First-principles data

According to B2GP-PLYP-D3(BJ)//ωB97X-D3(BJ), the gas-phase dissociative electron attachment e⁻ + SiHFClI → SiHFI⁻ + Cl (remark: not checked against measurements) has a thermodynamic threshold energy at 0 K of 2.39 eV. According to CCSD(T)//ωB97X-D3(BJ), the gas-phase DEA channel CH3CHF2 + e⁻ → CHF2⁻ + CH3 (parent molecule: 1,1-difluoroethane) (remark: not checked against measurements) has a thermodynamic threshold energy at 0 K of 3.40 eV. At the ωB97M-V//ωB97X-D3(BJ) level, the gas-phase dissociative ionization e⁻ + RuHCl2 → RuCl2 + H⁺ + 2 e⁻ (remark: not checked against measurements) shows a thermodynamic threshold energy at 0 K of 15.70 eV. At the r2SCAN-D4//ωB97X-D3(BJ) level, the gas-phase dissociative ionization e⁻ + MoO2MeCl → MoO2Me + Cl⁺ + 2 e⁻ (remark: not checked against measurements) shows a thermodynamic threshold energy at 0 K of 17.66 eV. According to CCSD(T)//ωB97X-D3(BJ), the gas-phase ion-pair formation e⁻ + Co(allyl) → Co⁺ + allyl⁻ + e⁻ (remark: not checked against measurements) has a thermodynamic threshold energy at 0 K of 9.09 eV. According to r2SCAN-D4//ωB97X-D3(BJ), the gas-phase dissociative electron attachment e⁻ + Ta(NtBu)Br3 → TaBr3 + NtBu⁻ (remark: not checked against measurements; a ground state's spin is unsure) has a thermodynamic threshold energy at 0 K of 5.98 eV. At the ωB97M-V//ωB97X-D3(BJ) level, the gas-phase dissociative ionization e⁻ + SnMe2(NH2) → SnMe2⁺ + NH2 + 2 e⁻ (remark: not checked against measurements) shows a thermodynamic threshold energy at 0 K of 9.76 eV. At the r2SCAN-D4//ωB97X-D3(BJ) level, the gas-phase dissociative ionization e⁻ + MnMe(CO)3 → MnMe(CO)2⁺ + CO + 2 e⁻ (remark: not checked against measurements; a ground state's spin is unsure) shows a thermodynamic threshold energy at 0 K of 8.64 eV. At the CCSD(T)//ωB97X-D3(BJ) level, the gas-phase ion-pair formation e⁻ + Si(NHMe) → Si⁻ + NHMe⁺ (rearranged) + e⁻ (remark: not checked against measurements) shows a thermodynamic threshold energy at 0 K of 8.70 eV. According to PBE0-D3(BJ)//ωB97X-D3(BJ), the electron-induced loss of a singly charged fluorine cation from gas-phase SnFCl3 leaving neutral SnCl3 and 2 free electrons (remark: not checked against measurements) has a thermodynamic threshold energy at 0 K of 21.85 eV. According to CCSD(T)//ωB97X-D3(BJ), the gas-phase dissociative ionization e⁻ + HfF(NMe2) → HfF + NMe2⁺ + 2 e⁻ (remark: not checked against measurements; a ground state's spin is unsure; the ion is taken intact, though it has a lower isomer) has a thermodynamic threshold energy at 0 K of 12.93 eV. At the r2SCAN-D4//ωB97X-D3(BJ) level, the gas-phase ion-pair formation e⁻ + Rh(PMe3) → Rh⁻ + PMe3⁺ + e⁻ (remark: not checked against measurements; an atom's spin-orbit lowering may be too small) shows a thermodynamic threshold energy at 0 K of 8.79 eV. At the B2GP-PLYP-D3(BJ)//ωB97X-D3(BJ) level, the gas-phase dissociative electron attachment e⁻ + WCl5(SMe) → WCl4(SMe)⁻ + Cl (remark: not checked against measurements) shows a thermodynamic threshold energy at 0 K of -0.83 eV. According to PBE0-D3(BJ)//ωB97X-D3(BJ), the gas-phase dissociative ionization e⁻ + SnEt3Cl → SnEt3⁺ + Cl + 2 e⁻ (remark: not checked against measurements) has a thermodynamic threshold energy at 0 K of 10.33 eV. According to PBE0-D3(BJ)//ωB97X-D3(BJ), the gas-phase dissociative electron attachment e⁻ + C5F10O → (CF3)2CFCO⁻ (as loosely held pieces) + CF3 (parent molecule: perfluoro(3-methyl-2-butanone)) (remark: not checked against measurements) has a thermodynamic threshold energy at 0 K of 1.02 eV. At the ωB97M-V//ωB97X-D3(BJ) level, dissociative electron attachment to gas-phase GeH3(NCO) yielding H⁻ and GeH2(NCO) (remark: not checked against measurements) shows a thermodynamic threshold energy at 0 K of 2.73 eV.